Simulation summary

compound & symmetry & theory & density of states within about 0.4 eV of the Fermi energy [states/eV per atom] \\
\hline
CaNi2Cu4 intermetallic & I4/mmm & PBEsol & 0.660 \\